| Crystal | Case | Theory | Remark | Result |
|---|---|---|---|---|
| a-GaZnO (Ga:Zn = 1:5) | O atom (bonded to 3 Zn at 1.89 to 1.92 Å), defect-free, quenched sample 1 | DFT (r2SCAN) | such values missed their lab check; a learned potential made the glass | ¹⁷O quadrupole coupling C_Q (eQV_zz/h) 4.47 MHz; asymmetry parameter η of the electric field gradient tensor 0.23 |
| a-In–Ga–Zn–O with cation ratio In:Ga:Zn = 3:2:1 | O atom (bonded to 3 In; 3.03 Å from the defect) at an O vacancy holding one H (charge -1; as H on metal; the missing O was bonded to 2 In, 1 Ga and 1 Zn; nearest metals Ga at 2.1 Å, In at 2.1 Å, Zn at 2.4 Å, In at 2.5 Å and In at 3.6 Å) | DFT (r2SCAN) | such values missed their lab check; a learned potential made the glass; metals trap two of the electrons, and in HSE06 such forms are almost never as stable as charge +1; includes a lasting rearrangement of the glass | ¹⁷O quadrupole coupling C_Q (eQV_zz/h) 3.83 MHz; asymmetry parameter η of the electric field gradient tensor 0.54 |
| a-In–Ga–Zn–O with cation ratio In:Ga:Zn = 4:1:1 | O atom (bonded to 3 In at 2.05 to 2.16 Å), defect-free, quenched sample 2 | LAK on r2SCAN geometries | such values missed their lab check; a learned potential made the glass; the sign means little, as η is near 1 | ¹⁷O quadrupole coupling C_Q (eQV_zz/h) -4.02 MHz |
| a-In–Ga–Zn–O with cation ratio In:Ga:Zn = 1:1:2 | O atom (neighbours Zn at 1.94 Å (which has 4 O), In at 2.13 Å (5 O), In at 2.27 Å (4 O), In at 2.38 Å (5 O); 3.78 Å from the defect) at an O vacancy (charge 0; the missing O was bonded to 2 In and 1 Ga; nearest metals In at 2.0 Å, In at 2.4 Å, Ga at 2.6 Å, Zn at 3.1 Å and In at 3.8 Å) | DFT (r2SCAN) | such values missed their lab check; a learned potential made the glass | ¹⁷O quadrupole coupling C_Q (eQV_zz/h) 2.08 MHz; asymmetry parameter η of the electric field gradient tensor 0.52 |
| a-InGaZnO$_{4}$ obtained at a quenching rate of 270 K ps⁻¹ | O atom (bonded to 1 Ga and 3 Zn; 3.23 Å from the defect) at interstitial H (charge -1; as a hydroxyl; nearest metals Ga at 2.5 Å, Ga at 2.6 Å, Zn at 2.6 Å, Ga at 2.8 Å and Zn at 2.9 Å) | HSE06 on r2SCAN geometries | such values missed their lab check; a learned potential made the glass; it may ionize in a larger cell; metals trap two of the electrons, and in HSE06 such forms are almost never as stable as charge +1 | ¹⁷O quadrupole coupling C_Q (eQV_zz/h) 3.32 MHz |
| a-InZnO (In:Zn = 1:1) | O atom (bonded to 4 In; 3.98 Å from the defect) at an O vacancy (charge +2; the missing O was bonded to 3 In; nearest metals In at 1.9 Å, In at 2.1 Å, In at 2.6 Å, Zn at 2.9 Å and Zn at 3.3 Å) | LAK on r2SCAN geometries | such values missed their lab check; a learned potential made the glass | ¹⁷O quadrupole coupling C_Q (eQV_zz/h) 1.54 MHz |
| a-In–Ga–Zn–O with cation ratio In:Ga:Zn = 5:1:3 | O atom (bonded to 2 In and 2 Zn; 3.59 Å from the defect) at interstitial H (charge +1; as a hydroxyl; nearest metals Zn at 2.3 Å, Zn at 2.6 Å, In at 2.6 Å, In at 2.6 Å and Ga at 2.8 Å) | HSE06 on r2SCAN geometries | such values missed their lab check; a learned potential made the glass | ¹⁷O quadrupole coupling C_Q (eQV_zz/h) -2.32 MHz |
| amorphous In-Ga-Zn oxide (In:Ga:Zn = 3:1:1) | O atom (neighbours Ga at 1.89 Å (which has 5 O), In at 2.03 Å (4 O), In at 2.17 Å (5 O); 2.61 Å from the defect) at an O vacancy (charge +2; the missing O was bonded to 4 In; nearest metals In at 2.4 Å, Ga at 2.4 Å, In at 2.6 Å, In at 2.7 Å and In at 2.7 Å) | LAK on r2SCAN geometries | such values missed their lab check; a learned potential made the glass; the structure isn't a minimum in HSE06 | ¹⁷O quadrupole coupling C_Q (eQV_zz/h) 5.95 MHz; asymmetry parameter η of the electric field gradient tensor 0.36 |
| a-GaZnO (Ga:Zn = 2:1) | O atom (bonded to 2 Ga at 1.82 to 1.83 Å), defect-free, quenched sample 2 | DFT (r2SCAN) | such values missed their lab check; a learned potential made the glass | ¹⁷O quadrupole coupling C_Q (eQV_zz/h) 5.55 MHz; asymmetry parameter η of the electric field gradient tensor 0.78 |
| amorphous In-Ga oxide (In:Ga = 1:1) | O atom (neighbours Ga at 1.84 Å (which has 4 O), Ga at 1.88 Å (4 O), In at 2.08 Å (5 O); 3.06 Å from the defect) at interstitial H (charge -1; as H on metal; nearest metals In at 1.7 Å, In at 2.0 Å, Ga at 3.2 Å, Ga at 3.5 Å and In at 3.5 Å) | HSE06 on r2SCAN geometries | such values missed their lab check; a learned potential made the glass; usually not the lowest form at this charge; includes a lasting rearrangement of the glass | ¹⁷O quadrupole coupling C_Q (eQV_zz/h) 6.09 MHz; asymmetry parameter η of the electric field gradient tensor 0.22 |
| amorphous In2O3 | O atom (bonded to 4 In; 3.37 Å from the defect) at an O vacancy holding one H (charge +1; as H on metal; the missing O was bonded to 4 In; nearest metals In at 2.2 Å, In at 2.2 Å, In at 2.4 Å, In at 2.6 Å and In at 3.6 Å) | DFT (r2SCAN) | such values missed their lab check; a learned potential made the glass; includes a lasting rearrangement of the glass | ¹⁷O quadrupole coupling C_Q (eQV_zz/h) -1.78 MHz; asymmetry parameter η of the electric field gradient tensor 0.61 |
| amorphous In-Ga-Zn oxide (In:Ga:Zn = 4:2:3) | O atom (bonded to 1 In, 2 Ga and 1 Zn at 1.86 to 2.17 Å), defect-free, quenched sample 1 | DFT (r2SCAN) | such values missed their lab check; a learned potential made the glass | ¹⁷O quadrupole coupling C_Q (eQV_zz/h) 2.96 MHz; asymmetry parameter η of the electric field gradient tensor 0.84 |